{"formula": "PbSi9C2", "sg": "P3m1", "xc": "rev-vdW-DF2", "density of states within about 0.4 eV of the Fermi level [states/eV per atom]": 0.189}
{"formula": "Pd4CoNiIn6", "sg": "I4/mmm", "xc": "HSEsol", "density of states within about 0.4 eV of the Fermi level [states/eV per atom]": 0.234, "spin polarisation near the Fermi level [%]": -4.54, "largest spin moment on one atom [μB]": 1.867}